Compound & Case & Functional & Remark & Result \\
\hline
CH3NH_ads → CH3_ads + NH_ads on Mo2N(001) (β phase, Mo/N surface termination) & - & optB88-vdW//rev-vdW-DF2 & not checked against measurements & energy of reaction with all species adsorbed separately -0.48 eV \\
dissociation of adsorbed Al(N(CH3)2)(C2H5)2 into adsorbed Al(C2H5)2 and adsorbed N(CH3)2 on Al/Sc-terminated Al3Sc(111) & - & rev-vdW-DF2 & this method puts whole depositions too far uphill & energy of reaction with all species adsorbed separately 0.21 eV \\
hydrogen-terminated silicon (110) with one Si-H bond per top-layer atom & etch step (*Si)SiCl3 → *SiCl + SiCl2(g) (SiCl2 leaving; once the site has reacted with 2 HCl), 1.25 nm² cell & HSE06-D3(BJ)//r²SCAN+rVV10 & r2SCAN+rVV10 missed its lab check on desorption; may include the relief of strain in an etched pit & ΔE_r (final state: separated products) -0.06 eV \\
splitting of chemisorbed SiCl4 into adsorbed SiCl3 and a chlorine adatom on Si-terminated TaSi2(10-12) & - & RPBE//rev-vdW-DF2 & not checked against measurements & energy of reaction with all species adsorbed separately -0.56 eV \\